crystal & case & method & remark & segregation energy from its most stable site in bulk Ru (negative if bound) (most stable site) [eV] \\
\hline
Ta at the symmetric tilt GB in hcp Ru with boundary plane (11-24) and tilt axis [1-100] & segregant areal density 1.55 nm^-2 & DFT-PBEsol & the same calculation in r2SCAN missed its lab check & -0.52 \\